Calculated properties

Calculations on SrCaN in P21/m with r2SCAN+rVV10 yield an avg. Bader charge (Sr) of 0.88 e, an avg. Bader charge (Ca) of 1.16 e and an avg. Bader charge (N) of -2.04 e.
With r2SCAN+rVV10, we obtain for C34H22N2S6 in P-1 an avg. Bader charge (C) of 0.00 e, an avg. Bader charge (H) of 0.05 e, an avg. Bader charge (N) of -1.29 e and an avg. Bader charge (S) of 0.27 e.
With r2SCAN+U+rVV10, we obtain for Sn2MnBaBr8 in P-1 an avg. Bader charge (Ba) of 1.60 e, an avg. Bader charge (Mn) of 1.35 e, an avg. Bader charge (Sn) of 1.18 e and an avg. Bader charge (Br) of -0.67 e.
Calculations on Rh3CrTi4 in P4/mmm with r2SCAN yield an avg. Bader charge (Ti) of 1.32 e, an avg. Bader charge (Cr) of -0.85 e and an avg. Bader charge (Rh) of -1.48 e.
Calculations on Ca2GdBiO6 in R3 with r2SCAN yield an avg. Bader charge (Ca) of 1.60 e, an avg. Bader charge (Gd) of 2.14 e, an avg. Bader charge (Bi) of 2.57 e and an avg. Bader charge (O) of -1.32 e.
Calculations on AlIr2MgLa2 in Ibam with r2SCAN yield an avg. Bader charge (La) of 1.35 e, an avg. Bader charge (Mg) of 1.52 e, an avg. Bader charge (Ir) of -2.93 e and an avg. Bader charge (Al) of 1.63 e.
Calculations on La4BiSe3 in Pmmm with r2SCAN+rVV10 yield an avg. Bader charge (La) of 1.54 e, an avg. Bader charge (Bi) of -1.62 e and an avg. Bader charge (Se) of -1.52 e.
With r2SCAN+U, we obtain for Am2MnSbO7 in Imma an avg. Bader charge (Mn) of 1.79 e, an avg. Bader charge (Am) of 2.13 e, an avg. Bader charge (Sb) of 3.04 e and an avg. Bader charge (O) of -1.30 e.
Calculations on Mg4BaSi2 in Cmmm with r2SCAN yield an avg. Bader charge (Ba) of 1.17 e, an avg. Bader charge (Mg) of 0.84 e and an avg. Bader charge (Si) of -2.26 e.
Calculations on V3Br8 in R-3m with r2SCAN+U+rVV10 yield an avg. Bader charge (V) of 1.53 e and an avg. Bader charge (Br) of -0.57 e.
With r2SCAN, we obtain for PuBi2Li3Se6 in C2/m an avg. Bader charge (Li) of 0.91 e, an avg. Bader charge (Bi) of 1.17 e, an avg. Bader charge (Pu) of 1.74 e and an avg. Bader charge (Se) of -1.14 e.
With r2SCAN, we obtain for Na5CaTaP4 in Cc an avg. Bader charge (Na) of 0.82 e, an avg. Bader charge (Ca) of 1.44 e, an avg. Bader charge (Ta) of 1.49 e and an avg. Bader charge (P) of -1.76 e.
Calculations on Hf5Rh4Pd in P4/mmm with r2SCAN yield an avg. Bader charge (Hf) of 1.61 e, an avg. Bader charge (Rh) of -1.63 e and an avg. Bader charge (Pd) of -1.51 e.
Calculations on Co2MgKCl8 in P-1 with r2SCAN+U+rVV10 yield an avg. Bader charge (K) of 0.90 e, an avg. Bader charge (Mg) of 1.74 e, an avg. Bader charge (Co) of 1.29 e and an avg. Bader charge (Cl) of -0.65 e.
With r2SCAN, we obtain for Ruddlesden–Popper Nb2SrLi2O7 in Cmcm an avg. Bader charge (Li) of 0.91 e, an avg. Bader charge (Sr) of 1.64 e, an avg. Bader charge (Nb) of 2.88 e and an avg. Bader charge (O) of -1.31 e.
Calculations on Ca5La in P-6m2 with r2SCAN yield an avg. Bader charge (La) of -1.48 e.
Calculations on CdFrCl3 in Pm-3m with r2SCAN+rVV10 yield an avg. Bader charge (Fr) of 0.89 e, an avg. Bader charge (Cd) of 1.24 e and an avg. Bader charge (Cl) of -0.71 e.
Calculations on AuIrSc2 in P4/mmm with r2SCAN yield an avg. Bader charge (Sc) of 1.65 e, an avg. Bader charge (Ir) of -1.81 e and an avg. Bader charge (Au) of -1.49 e.
With r2SCAN, we obtain for Pt3Ni2Cr in Cmmm an avg. Bader charge (Cr) of 1.09 e, an avg. Bader charge (Ni) of 0.36 e and an avg. Bader charge (Pt) of -0.60 e.
With r2SCAN+rVV10, we obtain for NpCl5 in I4/m an avg. Bader charge (Np) of 2.37 e and an avg. Bader charge (Cl) of -0.47 e.
Calculations on AgBa2O2Cl2 in I4/mmm with r2SCAN yield an avg. Bader charge (Ag) of 0.85 e, an avg. Bader charge (Ba) of 1.58 e, an avg. Bader charge (O) of -1.20 e and an avg. Bader charge (Cl) of -0.81 e.
With r2SCAN, we obtain for In8MnLa2 in P4/mmm an avg. Bader charge (La) of 1.25 e, an avg. Bader charge (Mn) of 0.25 e and an avg. Bader charge (In) of -0.34 e.
With r2SCAN+rVV10, we obtain for AlAgCs2Cl6 in P-3m1 an avg. Bader charge (Cs) of 0.88 e, an avg. Bader charge (Ag) of 0.59 e, an avg. Bader charge (Al) of 2.47 e and an avg. Bader charge (Cl) of -0.80 e.
With r2SCAN, we obtain for SnZn5Sc6 in Cmmm an avg. Bader charge (Sc) of 1.42 e, an avg. Bader charge (Zn) of -1.35 e and an avg. Bader charge (Sn) of -1.75 e.
With r2SCAN+U, we obtain for Fe4CaBaO8 in P-31m an avg. Bader charge (Ba) of 1.62 e, an avg. Bader charge (Ca) of 1.63 e, an avg. Bader charge (Fe) of 1.77 e and an avg. Bader charge (O) of -1.29 e.
With r2SCAN+rVV10, we obtain for C18H16O4 in P21 an avg. Bader charge (C) of 0.20 e, an avg. Bader charge (H) of 0.07 e and an avg. Bader charge (O) of -1.19 e.
With r2SCAN+U+rVV10, we obtain for AuNiRb2Br6 in I4/mmm an avg. Bader charge (Rb) of 0.87 e, an avg. Bader charge (Ni) of 0.94 e, an avg. Bader charge (Au) of 0.48 e and an avg. Bader charge (Br) of -0.53 e.
Calculations on SnSc6Si2Se3 in C2/m with r2SCAN yield an avg. Bader charge (Sc) of 1.60 e, an avg. Bader charge (Sn) of -1.56 e, an avg. Bader charge (Si) of -1.89 e and an avg. Bader charge (Se) of -1.41 e.
With r2SCAN, we obtain for Ni9SbAs2 in P4/mmm an avg. Bader charge (Ni) of 0.01 e, an avg. Bader charge (Sb) of 0.31 e and an avg. Bader charge (As) of -0.21 e.
With r2SCAN, we obtain for CmHPo in P-6m2 a Bader partial charge averaged over Cm sites of 1.59 e, an avg. Bader charge (H) of -0.61 e and an avg. Bader charge (Po) of -0.98 e.
Calculations on TiMnSr2O6 in P4/mmm with r2SCAN+U yield an avg. Bader charge (Sr) of 1.63 e, an avg. Bader charge (Mn) of 2.03 e, an avg. Bader charge (Ti) of 2.36 e and an avg. Bader charge (O) of -1.27 e.
Calculations on Zr2AgSe4 in Fd-3m with r2SCAN+rVV10 yield an avg. Bader charge (Ag) of 0.37 e, an avg. Bader charge (Zr) of 1.95 e and an avg. Bader charge (Se) of -1.07 e.